Q: What does r2SCAN with HSE06's shift give for a-HfAlOxNy (Hf:Al = 65:35, O:N = 50:50) (remark: a learned potential made the glass)?
A: The theoretical Tauc optical gap is 3.39 eV and the n (λ = 633 nm) is 2.314.

Q: What does r2SCAN+rVV10 give for amorphous Si50K30P14Na6 oxide (remark: a learned potential made the glass)?
A: The mass density is 2.327 g/cm3, the modulus of elasticity is 38.5 GPa, the mean number of nearest neighbours around a cation is 4.80, the average bond length is 2.147 Å and the formation energy is -2.73 eV atom⁻¹.

Q: What does r2SCAN with HSE06's shift give for a-As0.19Sb0.36P0.15Te0.3 (remark: a learned potential made the glass)?
A: The n (λ = 1550 nm) is 5.205.

Q: What does r2SCAN+rVV10 give for a-B–C–N–H (18 at.% B, 60 at.% C, 17 at.% N and 5 at.% H, 2.844 g/cc) (remark: a learned potential made the glass)?
A: The modulus of elasticity is 443 GPa, the average coordination number is 3.42, the average bond length is 1.493 Å, the formation energy is 0.214 eV atom⁻¹ and the pressure P is 16 GPa.

Task: estimate the r2SCAN+rVV10 result for a-C0.85Si0.15 (3.053 g/cc) (remark: a learned potential made the glass).
Answer: modulus of elasticity 463 GPa, average coordination number 3.76, average bond length 1.658 Å, formation energy 0.594 eV atom⁻¹ and pressure P 4.4 GPa

Task: estimate the r2SCAN result for amorphous Ca70Ti20B5Mg5 (remark: a learned potential made the glass).
Answer: mass density 1.852 g/cm3, average coordination number 12.0, average bond length 3.621 Å and formation energy 0.134 eV atom⁻¹

Q: What does r2SCAN give for a-Si0.83Na0.17O1.745 (remark: a learned potential made the glass)?
A: The static relative permittivity is 4.68.

Task: estimate the r2SCAN with HSE06's shift result for a-Ti0.71Bi0.19W0.1O2.005 (remark: a learned potential made the glass).
Answer: theoretical Tauc optical gap 3.83 eV and n (λ = 633 nm) 2.391